Computed values

According to r2SCAN+rVV10, the etch step F2(g) → F (on a further H) + F (on a further Si), with the surface's Si-H parted, which frees HF (the first reaction of F2 near the Si-Si back bond of (*Si)SiF3) on H-terminated Si(111) with one H per top-layer Si atom (simulation cell with a 1.15 nm² cross-section parallel to the surface) has a zero-point correction to the reaction energy (from the separated reactants to the product) of 0.06 eV.